First-principles data

r²SCAN run on As2Ga7Sb5 [R3m, no. 160], at 4 gigapascals finished: average volume per atom = 25.5 A^3/atom
SCAN+rVV10 run on LaS4Sc3 [Pm-3m, no. 221], under biaxial strain of +1.5% in the (001) plane finished: average volume per atom = 20.4 A^3/atom
PBEsol run on Nb6MoW5 [Imm2] finished: average volume per atom = 16.4 A^3/atom
PBEsol run on K3La3S3Se2Te [Cm, no. 8] finished: average volume per atom = 30.7 A^3/atom
PET-OMAD-S (machine-learned potential) run on beta-HfMo2O8 [C2/c, no. 15] finished: average volume per atom = 12.7 A^3/atom
SevenNet-0 (machine-learned potential) run on BiGa2O8Sb [Cmmm, no. 65] finished: average volume per atom = 11.8 A^3/atom
r²SCAN run on stannite CdCu2GeSe4 [I-42m, no. 121], -0.8% [100] uniaxial strain finished: average volume per atom = 23.1 A^3/atom
r²SCAN run on Zn2STe [P3m1], -1.5% uniaxial strain along [0001] finished: average volume per atom = 23.8 A^3/atom